First-principles data

Q: What does r2SCAN give for N diffusion along the Σ11 (113)[1-10] symmetric tilt grain boundary in bcc Mo (remark: this method missed its lab check)?
A: The E_seg relative to the most stable bulk Mo site (negative = bound) is -2.53 eV.

Q: What does r2SCAN give for N diffusion along the coincidence interface of Mo(110) with N-terminated wurtzite AlN(000-1) (matched at 6:5 surface cells, rotated by 19.5°, AlN strained by 1.4% and -0.6%) (remark: this method missed its lab check; an idealized interface)?
A: The E_seg relative to the most stable bulk Mo site (negative = bound) is -1.62 eV.